Computed values

bare Ru(0001), reaction Hf(NMe2)4 → C8H23HfN4* + H* (by C-H scission; Hf(NMe2)4 = tetrakis(dimethylamido)hafnium) at a full inhibitor layer of ethanethiol (bound by EtSH → C2H5S* + ½ H2; 6.3 per nm²), 1.57 nm² cell by r2SCAN+rVV10 → transition-state Bader charge of the reacting Ru atom 0.11 e, transition-state Bader charge of the reacting C atom 0.44 e, transition-state Bader charge of the reacting H atom -0.10 e